AlCHf3 (Cmcm, no. 63), anion: C; DFT (r2SCAN); ΔE_hydrolysis (to CH4) -2.37 eV per H₂O